First-principles data

The (001) facet of Sr4Zn [I4/m] (8.0 Å film) was studied in vdW-DF3-opt1, where its work function Φ equals 2.7 eV.

The (111) surface of TbB6 [Pm-3m] (7.1 Å film) was studied in hybrid DFT (HSE06) (remark: doubtful: it includes the strain energy of another functional's geometry), where its surface formation energy equals 0.0 J m-2.

Within v2-sregTM, a (101) film of RhAuIn4 (about 7 Å thick ({111} on the underlying cubic axes), with Tl for the outermost In) (remark: doubtful) is found to have a density of electronic states g(E) within roughly 0.2 eV on either side of the Fermi level of 0.539 states/eV per atom.

Within TPSS, Cd5SeS2Te2 [Cm] (remark: doubtful: it includes the strain energy of another functional's geometry) is found to have a ΔE_f of -0.5 eV/atom.